Computed values

Crystal & Space group & Case & Theory & Theoretical minimum vertical band gap [eV] \\
\hline
C$_{4}$H$_{8}$N$_{2}$O$_{4}$ & C2/m, no. 12 & at 4 GPa & DFT (LDA) & 2.794 \\
ZrP2O6H2 & P-3m1 & - & HSE06+D3 & 6.170 \\